Computed values

r2SCAN-D4//ωB97X-D3(BJ) predicts that the gas-phase dissociative ionization e⁻ + HfCpMe2 → HfMe2 + Cp⁺ + 2 e⁻ (remark: not checked against measurements; the spin-orbit correction may lower a closed shell slightly too much) has a 0 K thermochemical threshold energy of 12.61 eV.

CCSD(T)//ωB97X-D3(BJ) gives the gas-phase dissociative electron attachment e⁻ + CH2Br2 → CH2Br⁻ + Br (remark: not checked against measurements) a 0 K thermochemical threshold energy of 1.81 eV.

ωB97M-V//ωB97X-D3(BJ) predicts that dissociative electron attachment to gas-phase PI producing P⁻ and I (remark: not checked against measurements) has a 0 K thermochemical threshold energy of 1.35 eV.

ωB97M-V//ωB97X-D3(BJ) gives the gas-phase dissociative electron attachment e⁻ + AlMe(NiPr2) → Al(NiPr2) + CH3⁻ (remark: not checked against measurements) a 0 K thermochemical threshold energy of 1.46 eV.